Formula & Space group & System & Method & Electronic density of states near the Fermi level (within about 0.4 eV) [states/eV per atom] \\
\hline
As$_{4}$Ba$_{2}$Cu$_{3}$Mg & P$\bar{4}$m2 & neutral carbon interstitial, periodic cell with 30 atoms & HSE03 & 0.231 \\
Ti2MnIr2NiAl2 & P-4m2, No. 115 & substitutional Au on the Ir site (Au_Ir) (site 1 of 2), 1 out of 8 & DFT-HSE06 & 0.228 \\
C$_{3}$Hf$_{2}$V & P$\bar{3}$m1 & germanium dopant on a carbon site (next to 3 Hf and 3 V), substitution level 1/12 & MS-PBEl & 0.335 \\
AuSb$_{2}$Sn$_{3}$ & I4/mmm & germanium dopant on a tin site (next to 4 Au and 2 Sb), substitution level 1/15 & DFT-HSE06 & 0.389 \\